Simulation summary

When Ni3 Pb1 (space group P6₃/mmc, #194) is calculated with r2SCAN meta-GGA, the E_form is 0.17 eV/atom. We ran DD-RSH-CAM on Te1 Zn1 (space group P6₄22, #181) (+2.25% uniaxial strain parallel to [0001]) and found that its theoretical direct band gap is 1.489 eV. Measurements on unstrained Te1 Zn1 (sphalerite, F-43m) find a band gap of 2.25 eV (at Γ). We ran DFT (PBEsol) on Au1 Cu1 K2 Se2 (space group C2/m, #12) and found that its static k value is 9.6. We ran DFT (PBEsol) on Ag1 Fe1 Ni1 (space group I4mm, #107) and found that its magnetic moment per atom is 1.09 Bohr magnetons per atom. When Ba3 Br1 Cl5 (space group Amm2, #38) is calculated with optB88-vdW, the atomic volume is 30.9 A^3/atom. When tetragonal LaOF is calculated with r2SCAN meta-GGA, the max. Γ phonon freq. (computed cell) is 536.9 cm⁻¹. When Sn2Ge3S2Se3 (space group R3m) (-2.25% uniaxial strain along [0001]) is calculated with r2SCAN+rVV10, the atomic volume is 23.3 A^3/atom. We ran DFT (PBEsol) on In2Ga2AlAs5 (space group I-4m2) (on the lattice of In2Ga2AlSb5) and found that its lowest Γ-point phonon frequency excluding acoustic modes (imaginary reported as negative) is 43.58 cm⁻¹.